{"formula": "Cl⁻ production by DEA to gas-phase NiClBr with NiBr as the neutral fragment", "xc": "r²SCAN-D4//ωB97X-D3(BJ)", "remark": "not checked against measurements", "thermochemical onset at 0 K [eV]": 0.66}
{"formula": "the bcc Mo(110) / 4 atomic planes of bcc Ta(110) / bcc Mo(110) junction", "case": "listed from the bottom up, strained by up to 3.1%, close-packed rows parallel", "xc": "r2SCAN meta-GGA", "remark": "an idealized interface", "lower molybdenum net Bader charge per unit area [e/nm²]": -2.3, "tantalum net Bader charge per unit area [e/nm²]": 4.5, "net charge per unit area of the top Mo from Bader analysis [e/nm²]": -2.3}
{"formula": "α-cristobalite SiO₂(101) slab bearing 4.9 single silanols (≡Si-OH) per square nanometer of surface", "case": "gain peak (mostly the O-H stretch of hydrogen-bonded OH bonded to Mo) in the infrared difference spectrum (after less before, reacting groups only, field normal to the surface, 20 cm-1 line width) of the step O-MoCl4* + H2O → O-MoCl3(OH)* + HCl (earlier: MoCl5 binds at O-H and loses Cl as HCl), cell covering 1.6 square nanometres", "xc": "r²SCAN+rVV10", "remark": "such values missed their lab check in r2SCAN+rVV10; the product may have lower forms", "ω_harm [cm⁻¹]": 3055}
{"formula": "monoclinic ZrO2", "sg": "P21/c", "case": "Si on Zr's site next to interstitial O, charge 0, at a 3-fold site of O, C1 symmetry, local vibrational mode: the highest of 2, mainly a stretch of O-O", "xc": "RPBE at r²SCAN's lattice", "remark": "its lab check passed, but had no case like this; the structure may be metastable in r2SCAN", "harmonic vibrational wavenumber [cm⁻¹]": 919}
{"formula": "clean RuAl(110) surface", "case": "O atom (bonded to Mo, and to Al and 2 Ru of the surface) of intact adsorbed MoOCl4, surface concentration Γ = 1.00 nm⁻²", "xc": "RPBE ΔSCF on r²SCAN+rVV10 geometries", "remark": "its lab check passed, but had no case like this; at best metastable, as a reacted form is lower", "BE(O 1s) relative to the Fermi edge with single-line experimental calibration [eV]": 531.16}
{"formula": "the gas-phase dissociative electron attachment e⁻ + SnF(NH2) → Sn(NH2)⁻ + F", "xc": "r²SCAN-D4//ωB97X-D3(BJ)", "remark": "not checked against measurements", "thermochemical onset at 0 K [eV]": 4.57}
{"formula": "a-TiO₂", "case": "reaction Ti-O + H2 → Ti-H + H-O of one molecule with one Ti-O bond, a single typical 1.92 Å bond between the attacked Ti (bound to 6 O) and the leaving O (bound to 3 Ti, angles to the bond 97° and 155°)", "xc": "transition-state theory on r²SCAN+rVV10", "remark": "not checked against measurements; a learned potential made the glass; other bonds change too; may be several orders of magnitude too high; the search is unsure in glasses with a metal; reducing the cations instead may be far more favourable; the attacked bond doesn't fully break; no tunnelling or back reaction", "intrinsic rate constant at 25 °C with the molecule in place at the bond (log10 of the value in s⁻¹)": -11.3, "log10 of the number of reactions per bond per second at 25 °C when equilibrated with the gas at 1 bar": -31.1}
{"formula": "Si/Cu(100) (single adatom)", "xc": "r²SCAN+rVV10", "dTS(ad–Cu), shortest, lowest-barrier hop [Å]": 2.20, "zTS − z_top(clean) for the lowest-barrier hop [Å]": 1.68, "Bader charge at the saddle point for the most favorable hop [e]": 0.35, "size of the adatom's Hirshfeld spin moment at the activated state of the easiest hop [Bohr magnetons]": 0.00}
{"formula": "P42/nmc-phase ZrO₂ with 3.12% Sn cation substitution and uncompensated vacancies on 3.12% of the O sites", "case": "unstressed, disorder represented by a single Zr₃₁SnO₆₂ quasirandom cell", "xc": "HSE06 on r²SCAN+rVV10 geometries", "remark": "not checked against measurements", "calculated bandgap (counting any defect levels) [eV]": 2.32}
{"formula": "transition state for the gas-phase reaction of Al(CH₃)₃ with Si(NH₂)(OSiH₃)₃ to give Al(NHSi(OSiH₃)₃)(CH₃)₂ and CH₄", "case": "singlet path; second reactant: a molecular model of an amino group on oxide; surface modeled: silicon oxynitride", "xc": "ωB97X-D3(BJ)", "forming H–C bond length [Å]": 1.47, "Mayer bond order of the forming H-C bond": 0.42}
{"formula": "clean Mo(110) surface", "case": "reaction MoOF4 → MoOF4* (between the inhibitors) at a full inhibitor layer of butanethiol (bound by BuSH → C4H9S* + ½ H2; 5.9 per nm²), less one molecule per cell,, cell footprint 1.54 nm²", "xc": "optB88-vdW//r²SCAN+rVV10", "remark": "not checked against measurements; other bonds change too; the inhibitors move aside, over an unknown barrier", "ΔEr for forming the adsorbed products from the non-interacting reactants [eV]": -3.01}
{"formula": "gas-phase reaction ZnHPh → ZnH + Ph", "xc": "r²SCAN-D4//PBE0-D3(BJ)", "remark": "not checked against measurements", "bond dissociation enthalpy (BDE) at 298 K [kJ/mol]": 319.7}